{"compound": "MnCoGe", "space_group": "Pnma, No. 62", "system": "(010) surface, 5.6 Å thick layer", "method": "hybrid DFT (HSE06)", "net magnetic moment [μB per atom]": 2.0}
{"compound": "GdPd2Si3", "space_group": "P6/mmm, No. 191", "method": "PBEsol+SOC", "net magnetic moment [μB per atom]": 1.1}
{"compound": "Mg2Mn2Te3Se", "space_group": "Fmm2, No. 42", "method": "hybrid DFT (HSE06)", "remark": "not the ground state", "net magnetic moment [μB per atom]": 1.2}
{"compound": "IrCo3Ni", "space_group": "R3m", "system": "(11-20) surface, 6.4 Å film", "method": "DFT (r2SCAN)", "net magnetic moment [μB per atom]": 1.4}
{"compound": "SrCoRuGe2", "space_group": "I-4m2, No. 119", "system": "(100) surface, 4.1 Å thick layer", "method": "PBEsol+SOC", "net magnetic moment [μB per atom]": 0.3}
{"compound": "PtPdNi2", "space_group": "R-3m", "system": "(11-20) surface, 8.0 Å film", "method": "WC", "net magnetic moment [μB per atom]": 0.6}
{"compound": "FeCoSi", "system": "(010)-oriented slab, ≈7 Å thick, Co → Zr substitution at the outermost Co sites", "method": "DFT-PBEsol", "net magnetic moment [μB per atom]": 0.5}
{"compound": "RhCo3Ni2", "space_group": "P3m1, No. 156", "method": "vdW-DF-C09", "net magnetic moment [μB per atom]": 1.1}